c-BN, Ni dopant on a B site (Ni_B), charge -1, spin 1, about Cs symmetry, nucleus: B with 4 N at 1.51 to 1.59 Å, 2.58 Å from the atom with the most spin, mean of 2 alike / r²SCAN on HSE06 geometries / ¹¹B quadrupolar coupling constant C_Q -0.57 MHz / site spin magnetisation (Voronoi-cell integration) 0.004 electrons